Calculated properties

crystal  space group  case  functional  remark  calculated energy band gap [eV]  experiment
CsBrF$_2$  P6$_3$/mmc  -  DFT (LDA)  -  3.13  -
Ti$_2$Ni$_3$Al  P4/mmm  fixed Ti$_2$Ru$_3$Al cell  HISS  -  0.00  -
InLaPt4  F-43m  -  MS-B86bl  -  0.00  -
rhombohedral KNbO3  R3m  -  DFT-HSE06  -  3.66  -
ordered In$_{0.75}$Al$_{0.25}$P$_{0.5}$Sb$_{0.5}$  P3m1  fixed Ga$_3$AlP$_2$Sb$_2$ cell  MS-PBEl  -  0.00  -
ordered Cd$_{0.5}$Zn$_{0.5}$S  P$\bar{4}$m2  external pressure of 1.5 GPa  DFT-PBEsol  -  1.41  -
NbIr  P21/m  -  DFT-r2SCAN  -  0.00  NbIr (phase not stated): band gap = 0 eV (a metal, no gap)
CaBiBO$_4$  C2/m  -  r²SCAN+D3(BJ)  -  4.07  -
BeTe  P4$_2$/mnm  -  RS-DDH  -  2.80  BeTe (F-43m): band gap = 2.8 eV (indirect)
SnO$_2$  Ima2  -  DFT-HSE06  -  4.13  SnO2 (tetragonal, P42/mnm): band gap = 3.54 eV (300 K)
IrPS  P2$_1$3  -  PBE0  -  3.63  -
Y$_3$Ru$_2$In  P4/mmm  -  HISS  -  0.00  -
Cs$_2$AuAlH$_6$  Cm  -  rev-vdW-DF2  -  3.65  -
Hf$_3$PbO$_8$  Immm  biaxially strained by -1% in the (001) plane  DFT-PBEsol  -  1.54  -
rock-salt ZnS  -  -  DFT-HSE06  doubtful  0.73  ZnS (sphalerite, F-43m): band gap = 3.67 eV
HfZrCo$_2$Zn  Imm2  -  DFT-PBEsol  -  0.00  -
LaZnSi  P$\bar{6}$m2  biaxially strained by +3% in the (0001) plane  DFT-HSE06  -  0.00  -
In$_2$Ga$_3$AlN$_6$  P3m1  -  DFT-HSE06  -  1.84  -
Na2LaBiTe2S2  P2/m  -  DD-r²SCANH  -  2.56  -
LaYCuZn  F$\bar{4}$3m  -  PBEsol+SOC  -  0.00  -
GaCl$_2$Br  C2/m  external pressure of 1.5 GPa  sX-LDA  -  4.56  -
YZnNiSn$_2$  I$\bar{4}$m2  -  DFT-HSE06  -  0.00  -
CuAl  Pm$\bar{3}$m  biaxially strained by +2.4% in the (001) plane  DFT-PBEsol  -  0.00  unstrained CuAl (body-centered orthorhombic): band gap = 0 eV (metallic, no gap)
TaN$_2$F$_4$  P$\bar{1}$  +3% axial strain along [001] at fixed cross-section  MVS  -  0.00  -